DFT results

Sc$_{2}$NiIn$_{8}$ in P4/mmm was studied in DFT (LDA), where its N(E) within ~0.4 eV of E$_{F}$ equals 0.438 states/eV per atom.
HfGeN2O in Cc (-0.5% biaxial strain in the (001) plane) was studied in DFT-HSE06, where its effective mass of electrons equals 0.58 m_0.
Within HSE06+BSE, C$_{4}$H$_{6}$O$_{2}$ in Fdd2 (P = 8 GPa) is found to have a binding energy of the lowest zero-momentum exciton of 1.884 eV and a n at 589 nm including e–h interaction of 1.751.
Ni$_{2}$Ir$_{4}$GaAl in P4/mmm was studied in DFT-PBEsol, where its longitudinal sound speed in the polycrystalline material equals 4.855 km/s, its S-wave velocity of the polycrystalline material equals 2.302 km/s and its elastic-constant Debye temperature T$_{D}$ equals 328.1 K.